formula, symmetry, case, experimental value, theory, remark, result
InCoF4, "P-43m, no. 215", -, -, LAK, -, average volume per atom 17 Å³ per atom
LiAc4HgGe2, R-3m, +3% uniaxial strain along [0001], -, DFT (PBEsol), -, average volume per atom 30 Å³ per atom
Fe5CoSe6, "P-3m1, no. 164", "under uniaxial strain of +1.5% in the [11-20] direction, other dimensions fixed", -, DFT (PBE), -, calculated E_gap 0.0 eV
Ti2InN, P63/mmc, at 6 GPa, -, DFT (PBEsol), -, average volume per atom 14 Å³ per atom
rhombohedral BiAlO3, -, -, -, HSEsol, -, "calculated direct gap Eg,dir 4.016 eV"
ordered RuGe0.5Si0.5, "P21/m, no. 11", -, -, MS2, -, D(E) averaged from about 0.2 eV below to about 0.2 eV above EF 0.665 states/eV per atom
NbW2TiO8, "Cmmm, no. 65", -, -, r2SCAN meta-GGA, doubtful: it includes the strain energy of another functional's geometry, enthalpy of formation -2.5 eV per atom
CuSbBr4, "P2/m, no. 10", under an applied pressure of 1 GPa, -, HSE06 hybrid DFT, -, "calculated direct gap Eg,dir 2.002 eV"
TiScO3, R3c, -, -, DFT-LDA, -, crystallographic density Dx 4.426 g cm⁻³; mean NN distance 1.977 Å; a-axis length 5.148 Å; cell length c 13.81 Å; average Sc-site bond length (6 nearest neighbors) 2.109 Å
Pt2NiCu3, "P-3m1, no. 164", -2% isotropic strain within the (0001) plane, -, EAM (force field), -, "strain energy Es 9.084 meV/atom; average in-plane normal stress (+ tensile, − compressive) -6.151 GPa"
cubic barium zirconate, -, initial symmetry P4mm, formation enthalpy -3.6886 eV/atom (298 K), DFT (PBE), -, enthalpy of formation -3.3 eV per atom
SrCd2Ag, "P4/mmm, no. 123", -, -, DFT (PBEsol), -, mean magnitude of the group velocity on the Fermi surface 5.658 10⁵ m/s; modulus of rigidity (Hill average) 19.93 GPa; E_VRH 52.38 GPa; second-order elastic constant C11 55.10 GPa; second-order elastic constant C12 40.25 GPa; second-order elastic constant C13 40.93 GPa